Calculated properties

Task: estimate the PBEsol result for monoclinic zinc metasilicate (Cm, monoclinic).
Answer: mean bond length at the Zn site for 4-fold coordination 1.979 angstrom

Q: What does PBEsol give for monoclinic Mg2Zn6S6SeTe (Cm, monoclinic)?
A: The mean bond length at the Zn site for 4-fold coordination is 2.385 angstrom and the mean bond length at the Mg site for 4-fold coordination is 2.491 angstrom.

Q: What does r2SCAN give for monoclinic Cd4MgZn3Se3Te5 (Pm, monoclinic)?
A: The mean bond length at the Zn site for 4-fold coordination is 2.601 angstrom and the mean bond length at the Mg site for 4-fold coordination is 2.674 angstrom.

Q: What does PBEsol give for monoclinic MgZn2Cd2O5 (Cm, monoclinic)?
A: The mean bond length at the Zn site for 4-fold coordination is 1.979 angstrom and the mean bond length at the Cd site for 4-fold coordination is 2.183 angstrom.

Q: What does r2SCAN give for monoclinic Zn2Cd2TeSe2S (P2, monoclinic)?
A: The mean bond length at the Zn site for 4-fold coordination is 2.494 angstrom and the mean bond length at the Cd site for 4-fold coordination is 2.662 angstrom.

Q: What does r2SCAN give for Zn3CdTeSe2S (Cm)?
A: The mean bond length at the Zn site for 4-fold coordination is 2.489 angstrom and the mean bond length at the Cd site for 4-fold coordination is 2.642 angstrom.

Q: What does PBE give for monoclinic zinc tin trioxide (C2/m, monoclinic)?
A: The mean bond length at the Zn site for 4-fold coordination is 2.007 angstrom.

Q: What does r2SCAN give for Cd9Zn2HgS12 (Cm)?
A: The mean bond length at the Zn site for 4-fold coordination is 2.368 angstrom and the mean bond length at the Hg site for 4-fold coordination is 2.594 angstrom.

Q: What does PBE give for MgCd2Zn3O6 (Cm)?
A: The mean bond length at the Zn site for 4-fold coordination is 2.017 angstrom.

Q: What does r2SCAN give for monoclinic MgZn3S3Se (Pm, monoclinic)?
A: The mean bond length at the Zn site for 4-fold coordination is 2.373 angstrom and the mean bond length at the Mg site for 4-fold coordination is 2.453 angstrom.